{"compound": "stannite Cu2CdSnS4", "space_group": "I-42m", "system": "Gd substituting for Cd, 1 in 4", "method": "GGA-PBEsol", "remark": "doubtful", "total magnetization of the cell [μ_B]": 6.573, "largest atomic spin magnetic moment [μ_B]": 6.832}